Computed values

[DD-PBE0 on HSE06 geometries] monoclinic HfO2 [P2_1/c], W–C defect pair (W_Hf–C_O), charge -2, spin 1, on the O site with 4 Hf at a mean 2.20 Å, about C1 symmetry, nucleus: Hf with 6 O at 2.06 to 2.28 Å and 1 C at 2.17 Å, 3.24 Å from the atom with the most spin (remark: hardly checked against measurements for such a metal; the isotropic part lacks core polarization): A_iso(¹⁷⁷Hf) = 17.5 MHz, axial part (A∥ − A_iso)/2 of the ¹⁷⁷Hf hyperfine tensor = 0.74 MHz